{"formula": "ZrSiC2", "sg": "P63mc", "case": "neutral C vacancy (VC) (4-fold site), 32-atom supercell", "xc": "WC", "computed gap between the highest occupied and lowest unoccupied levels [eV]": 0.000}
{"formula": "ordered MoS0.5Se1.5", "sg": "P3m1", "xc": "HSEsol", "computed maximum bandgap in the neighbourhood of the Fermi energy [eV]": 1.151, "computed gap between the highest occupied and lowest unoccupied levels [eV]": 1.151}